{"compound": "reaction WOF4(g) + SiH(CH3)3(g) → W(s) + SiF4(g) + CO(g) + H2(g) + 2 CH4(g)", "method": "ωB97M(2) with measured sublimation enthalpies", "remark": "the same calculation in ωB97M-V missed its lab check", "ΔH_298K for the reaction [eV]": -1.79}
{"compound": "zinc-blende GaAs", "space_group": "F4̄3m, No. 216", "system": "interstitial Fe (Feᵢ), charge +1, spin 3/2, about C3v symmetry, nucleus: As with 4 Ga at 2.47 to 2.53 Å and 1 Fe at 2.78 Å, 2.78 Å from the atom with the most spin, mean of 3 alike", "method": "r2SCAN on HSE06 geometries", "eQV_zz/h at the ⁷⁵As nucleus [MHz]": 22.2, "N↑ − N↓ in the atom's Voronoi cell [electrons]": 0.020}
{"compound": "pristine Au(111)", "system": "Si atom (in C3H9Si; bonded to 3 C, and to Au of the surface) of the adsorbed product of the step SiMe3(NMe2) → SiMe3* + NMe2*, areal coverage of 0.86 per square nanometer", "method": "RPBE ΔSCF on r2SCAN+rVV10 geometries", "remark": "its lab check passed, but had no case like this; the real surface's full reconstruction is left out; the product may have lower forms", "Si 2p3/2 core-level binding energy (CLBE, Fermi-level reference, aligned to one measured peak) [eV]": 99.43}
{"compound": "α-cristobalite SiO₂(101) with a single-silanol density of 4.9 nm⁻²", "system": "band of the bend of OH bonded to Hf and Si (mixed with the bend of OH bonded to Si; one mode per cell) at the reacting site after the step Hf-O-H* + AlMe3 → Hf-O-AlMe2* + CH4 (earlier: HfCl4 binds at O-H and loses Cl as HCl, then H2O replaces the grafted group's Cl with OH, releasing HCl (three times)), A_cell = 1.6 nm²", "method": "r2SCAN+rVV10", "remark": "not checked against measurements; the product may have lower forms", "IR intensity per cell from the dynamic dipole normal to the surface [km/mol]": 180}
{"compound": "amorphous Si₄₀O₇₀ cell representing SiOₓ at x = 1.75", "system": "reaction Si-Si + HCl → Si-Cl + H-Si of one molecule with one Si-Si bond, one 2.3 Å Si–Si bond chosen for a low-energy product, attacked Si bonded to 3 O and 1 Si, leaving Si bonded to 3 O and 1 Si at 110°, 110° and 111° to the bond", "method": "r2SCAN on r2SCAN+rVV10 geometries", "remark": "not checked against measurements; the glass is a bond-switching model", "ΔE(free molecule + empty glass → pre-reaction complex) [eV]": -0.20}
{"compound": "B atom in an interstitial site at the Σ11 (113) symmetric tilt grain boundary with tilt axis [11̄0] in fluorite NiSi₂", "system": "1 solute atom per 0.72 nm²", "method": "GGA-PBEsol", "remark": "not checked against measurements; may depend strongly on the coverage; the cut leaves faces that lie above the crystal's plain ones", "solute-induced change in the work of separation per solute atom in the Rice-Wang model, lowest-energy site on either fracture surface (negative = embrittling) [eV]": 0.27}
{"compound": "SiHI2 adsorbed on Co/Si-terminated CoSi(100) precovered with 1.9 (EtCp) per nm²", "system": "1.56 nm² cell", "method": "rev-vdW-DF2", "remark": "this method missed its lab check on clean surfaces; the clean surface's cell may differ in width", "E_ads − E_ads(clean surface), positive if weaker [eV]": 0.37}
{"compound": "aqueous [Co(C₃H₃O₄)(H₂O)₅]²⁺ ion", "system": "octahedral, singlet, ligand bound by 1 carboxyl O, protonated at carboxyl O; ligand, in any protonation state: malonate", "method": "ωB97M-V/SMD//B3LYP-D4 with 12 explicit outer waters", "remark": "a structure keeps a stray imaginary mode", "combined IAO charge of all outer-sphere H2O molecules [e]": 0.78}
{"compound": "Si(111) fully capped with H on top Si sites, 5.2 nm⁻² of which have been exchanged for Cl", "system": "one impact of a neutral 25 eV Ar atom, incidence along the surface normal, impact parameter 1.16 Å with respect to Cl at height 2.0 Å and 1.16 Å with respect to Si at depth 0.1 Å, surface temperature 0 K, depth counted downward from the top host atom", "method": "r2SCAN molecular dynamics", "remark": "one trajectory, not a mean", "potential energy change at 34.8 fs [eV]": 3.90, "potential energy change at 43.3 fs [eV]": 3.52, "potential energy change at 79.4 fs [eV]": 13.10, "potential energy change at 141 fs [eV]": 12.63, "potential energy change at 231.5 fs [eV]": 12.28, "potential energy change at 293.9 fs [eV]": 10.78}
{"compound": "antipolar orthorhombic (Pbca) HfO2 with La on 6.25% of the cation sites and compensating vacancies on 1.56% of the O sites", "system": "clamped to the polar phase's (001) plane at +3% biaxial strain, in its own lowest orientation, one quasi-random Hf30La2O63 cell", "method": "r2SCAN+rVV10", "mean net Bader charge of La [e]": 2.15, "mean net Bader charge of Hf [e]": 2.73, "mean net Bader charge of O [e]": -1.37}
{"compound": "metathesis reaction SnH₃(CH₃) + BH₃ → SnH₄ + BH₂CH₃ in the gas phase", "method": "PW6B95-D3(BJ)//ωB97X-D3(BJ)", "remark": "not checked against measurements", "enthalpy of activation at 298 K (singlet pathway, from separated reactants) [kJ mol⁻¹]": 28.5}
{"compound": "HO₂⁻ cleavage of the Si–N bond in Si(OH)₃–NHSi(OH)₃ (Si3N4 cluster model) in aqueous solution, without O–O bond scission", "system": "associative pathway, 3 additional explicit waters, etchant concentration 1 mol/L", "method": "ωB97M-V/C-PCM//B3LYP-D4", "remark": "this method missed its lab check", "Gibbs free energy of the product complex relative to the separated reactants at 25 °C [kJ mol⁻¹]": -52.5}
{"compound": "ZrO₂", "space_group": "P4₂/nmc, No. 137", "system": "interstitial Fe (Feᵢ)", "method": "r2SCAN with HSE06 band edges", "remark": "a lower state may be missing; less sure for a partly filled d or f shell; a charge may not be stable; the host's gap may be too narrow", "(0/-1) thermodynamic transition level above the valence band edge [eV]": 5.27, "(0/-1) thermodynamic transition level below the conduction band edge [eV]": 0.44, "(-1/-2) thermodynamic transition level above the valence band edge [eV]": 5.41, "(-1/-2) thermodynamic transition level below the conduction band edge [eV]": 0.30}
{"compound": "intermediate in the aqueous oxidation of the Si-Si bond of SiF3-Si(SiH3)(GeH3)2 (a cluster model of SiGe) by H2O2", "system": "3 further explicit waters, etchant at 1 mol/L, multistep oxidation; at this point: adduct", "method": "B3LYP-D4/C-PCM", "d(Si–Si) for the bond to the leaving group [Å]": 2.358, "Si–O bond distance (new bond) [Å]": 1.801, "angle subtended at the central atom by the added group and the leaving group [°]": 86}
{"compound": "N-decorated O vacancy near the interface of amorphous HfO₂ on amorphous SiO₂", "system": "depth in a-HfO₂ = 1.2 Å, relative to interface 1", "method": "r²SCAN", "remark": "one site in one model; includes a wider rearrangement of the stack; the same calculation in HSE06 missed its lab check", "(+2/-1) charge transition level above the a-HfO₂ VBM [eV]": 1.35}
{"compound": "bare α-Al2O3(0001)", "system": "F atom (bonded to Al of the surface; F-surface Al 1.66 Å) of the adsorbed product of the step WF5* → WF4* + F* (earlier: WF6 dissociates at its bond to F), coverage 0.73 per nm²", "method": "r2SCAN+rVV10", "remark": "the product may have lower forms", "height above the topmost non-hydrogen atom of the adsorbate-free surface [Å]": 2.2}